| crystal | system | theory | remark | ω_harm [cm^-1] | anharmonic wavenumber ν̃_anh (Morse approximation) [cm^-1] | harmonic vibrational frequency upon H-to-D isotopic substitution [cm^-1] |
|---|---|---|---|---|---|---|
| H/Si(001)-(2×1) | band of the Si-H stretch of SiH bonded to Ge and two Si (one mode per cell) at the reacting site after the step H* + H* → H2(g) (with one atom from each of two neighbouring top atoms that aren't dimerised (SiH-H and GeH-H); each site atom also has an outer H), lateral cell size 2.4 nm² | r2SCAN+rVV10 | the product may have lower forms | 2159 | 2078 | 1553 |